Simulation summary

## Si: silicon with 3 O added and 1 Si removed, structure cfc1ac
PBEsol results
relative energy (starting structure = 0): -0.35 eV

## CaAl₂Si₂ [#164], face: (0 0 1)
DFT-r2SCAN results
surface energy of the most stable (001) termination: 0.90 J/m²
(001) work function for the energetically most favorable termination: 4.36 eV

## UOsB4 [Cmmm]
DFT-r2SCAN results
crystallographic density D_x: 12.70 g/cm^3
energy relative to the most stable decomposition products: -30 meV per atom
cohesive energy (E_coh): 6.92 eV per atom
density of states at the Fermi level: 0.45 per eV per atom

## MgAl6SiC4O4 [Pm]
DFT-r2SCAN results
net magnetization: 0.00 μB per atom

## c-Zr3N4 [I-43d]
DFT-HSE06 results
computed energy gap: 1.56 eV
experiment: band gap = 1.6 eV (cubic (c-Zr3N4))

## GaRhF₆ [#148]
DFT-r2SCAN results
V/N: 11.6 Å^3/atom

## KAc₃P₂Te₂ [#166]
DFT-HSE06 results
computed direct band gap: 1.44 eV

## LaRhSi [#109]
DFT-r2SCAN results
crystallographic density D_x: 6.86 g/cm^3
cohesive energy (E_coh): 5.67 eV per atom
density of states at the Fermi level: 0.594 per eV per atom

## Cl|Si2Ge1|CN at +0.5% strain with 8×10¹² holes per cm²
LDA (rigid bands) results
Stark shift ΔE_g: -85 meV

## Os₃Pd/Os(0001) at 300 °C and 100 Pa
RPBE results
remark: counted from water less hydrogen
ΔE_O: -0.40 eV

## SrGaSnH [#156]
DFT-r2SCAN results
heat of formation: -0.56 eV per atom

## LiBa2NpO6 [Fm-3m]
DFT-HSE06 results
computed energy gap: 2.95 eV

## La₃Ge₂N₆ [#139]
DFT-r2SCAN results
V/N: 14.0 Å^3/atom

## H₂N–Si–Si(O)–H surface dimer under −0.5% strain
DFT-PBE results
strain plus steric repulsion energy: 1.12 eV per dimer
ionisation energy: 4.41 eV

## Hf₂O [#164]
DFT-r2SCAN results
heat of formation: -1.85 eV per atom

## Zn2OF2 [P-3m1]
r2SCAN+rVV10 results
heat of formation: -2.14 eV per atom